TiNb5 (P2/m) / GGA-PBE / mean distance from the Ti site to its 14 nearest neighbours 3.029 Å